Calculated properties

At the r2SCAN + harmonic transition-state theory level, near-interface regular Si–O bond, a-SiO$_2$ on a-InGaZnO$_4$ (0.1 Å into the amorphous InGaZnO4 from interface 2, total charge 0, reaction: Si-O + H2O → Si-OH + H-O) (remark: one path at one site in one model; only H's modes are counted, with one too many at the saddle; no tunnelling; not checked against measurements) shows a hydrogen/deuterium rate ratio of the forward reaction at 125 °C of 1.9 and a hydrogen/deuterium rate ratio of the forward reaction at 400 °C of 1.5. According to r2SCAN + harmonic transition-state theory, near-interface regular Al–O bond, a-Al$_2$O$_3$ on a-InGaZn$_4$O$_7$ (2.9 Å into the amorphous Al2O3 from interface 1, total charge 0, reaction: Al-O + H2 → Al-H + H-O) (remark: one path at one site in one model; the reactants have a lower arrangement; only H's modes are counted, with one too many at the saddle; no tunnelling; not checked against measurements) has a hydrogen/deuterium rate ratio of the forward reaction at 125 °C of 1.3 and a hydrogen/deuterium rate ratio of the forward reaction at 400 °C of 1.2.